When the etch step (*O)2SiF2 + FNO(g) → (*O)SiF3 + *ONO (FNO breaking the Si-O back bond) on F-terminated α-quartz SiO2(0001) (9.7 F/nm²) (cell area 1.44 nm²) is calculated with transition-state theory on HSE06-D3(BJ)//r²SCAN+rVV10 with a ωB97M-V cluster correction (remark: r2SCAN+rVV10 missed its lab check on barriers; a lower path may exist), the base-10 logarithm of the reaction rate in s⁻¹ per unoccupied site, starting from the gaseous reactant at 1 Torr and 25 °C is -11.9, the base-10 logarithm of the reaction rate in s⁻¹ per unoccupied site, starting from the gaseous reactant at 1 Torr and 250 °C is -6.6, the base-10 logarithm of the reaction rate in s⁻¹ per unoccupied site, starting from the gaseous reactant at 1 Torr and 600 °C is -3.6 and the log10 k (k in s⁻¹, reaction from the adsorbed state, 25 °C) is -3.4.

We ran transition-state theory on HSE06-D3(BJ)//r²SCAN+rVV10 with a ωB97M-V cluster correction on the etch step Cl2(g) → Cl (held as an anion, near the surface but with no covalent bond to it) + Cl (on the site's own Si and its neighbour Si), with the surface's Si-Si (the named bond) parted (the first reaction of Cl2 near the Si-Si dimer bond of (*Ge)(*Si)(*SiCl)SiCl; Ge in place of one of the site's Si neighbours) on Si(100)-(2×1):Cl with one Cl on each dimer atom (1.18 nm² supercell) (remark: r2SCAN+rVV10 missed its lab check on barriers; another bond may react more easily) and found that its log10 of the rate per vacant site in s⁻¹ for barrier crossing from the gas phase, 1 Torr and 25 °C is -11.9, its log10 of the rate per vacant site in s⁻¹ for barrier crossing from the gas phase, 1 Torr and 250 °C is -5.8, its log10 of the rate per vacant site in s⁻¹ for barrier crossing from the gas phase, 1 Torr and 600 °C is -2.3, its log10 of the surface reaction rate constant in s⁻¹ at 25 °C, from the adsorbed state is -5.1 and its log10 of the surface reaction rate constant in s⁻¹ at 250 °C, from the adsorbed state is 2.0.

We ran transition-state theory on HSE06-D3(BJ)//r²SCAN+rVV10 with a CCSD(T) cluster correction on the etch step (*Si)2SiF2 + HF(g) → (*Si)SiF3 + *SiH (HF breaking the Si-Si back bond; once the site has reacted with 1 F2) on dimerized Si0.5Ge0.5(100)-(2×1) with all dimer atoms singly capped by fluorine (initial coordination shell of Si: two F at 1.59 and 1.59 Å, two Si at 2.33 and 2.34 Å, rupture of the 2.34 Å bond, supercell area 1.22 nm²) (remark: r2SCAN+rVV10 missed its lab check on barriers; one random arrangement of the alloy) and found that its base-10 logarithm of the reaction rate in s⁻¹ per unoccupied site, starting from the gaseous reactant at 1 Torr and 25 °C is -20.6, its base-10 logarithm of the reaction rate in s⁻¹ per unoccupied site, starting from the gaseous reactant at 1 Torr and 250 °C is -10.8, its base-10 logarithm of the reaction rate in s⁻¹ per unoccupied site, starting from the gaseous reactant at 1 Torr and 600 °C is -5.4, its log10 k (k in s⁻¹, reaction from the adsorbed state, 25 °C) is -16.6, its log10 k (k in s⁻¹, reaction from the adsorbed state, 250 °C) is -4.4 and its log10 k (k in s⁻¹, reaction from the adsorbed state, 600 °C) is 2.1.